amorphous SiO2 with 4.1 OH per nm², band of the O-H stretch of hydrogen-bonded OH bonded to Si (the higher in wavenumber of 2 such; one mode per cell) at the reacting site before the step O-SiHCl2* + H2O → O-SiHCl(OH)* + HCl (earlier: SiHCl3 binds at O-H and loses Cl as HCl), 1.5 nm² cell by r2SCAN+rVV10 (remark: one small patch, and a learned potential made the glass) → average length of the bonds undergoing the stretching vibration 0.975 Å, axial component of the bond's Cartesian interatomic force constant 43.2 eV/Å², H···O hydrogen-bond length 1.86 Å
otherwise H-covered Si(001)-2×1, band of the symmetric Si-H stretch of SiH3 bonded to Si (one mode per cell) at the reacting site after the step Si2H6(g) → SiH3* + SiH3* (at neighbouring atoms of two dimers in one row (bare Si and bare Ge)), 2.4 nm² cell by rev-vdW-DF2 (remark: the product may have lower forms) → average length of the bonds undergoing the stretching vibration 1.498 Å
β-Si3N4(0001) functionalized with NH2 at 6.0/nm² and NH at 6.0/nm², band of the symmetric N-H stretch of NH2 bonded to Si (2 modes per cell) at the reacting site after the step N-H* + Hf(NMe2)4 → N-Hf(NMe2)3* + HNMe2, 1.5 nm² per periodic cell by r2SCAN+rVV10 (remark: the product may have lower forms) → average length of the bonds undergoing the stretching vibration 1.012 Å, axial component of the bond's Cartesian interatomic force constant 41.6 eV/Å²